Calculated properties

gas-phase silylation reaction MoOCl4 + SiH4 → MoO(SiH3)Cl3 + HCl / ωB97X-D3(BJ) / r(Mo–Si) for the bond formed in the first product 2.56 Å / Mayer bond order between the newly bonded Mo and Si atoms in the first product 0.85 / q_Mo (Hirshfeld, product 1) 0.70 e / H–Cl internuclear separation for the new bond in the second-listed product 1.28 Å / Mayer bond order (MBO) of the newly formed H–Cl bond in the second product 0.99